DFT results

[r2SCAN meta-GGA] LuIr2Be3 (P6/mmm, No. 191): V/N = 13.5 Å³ per atom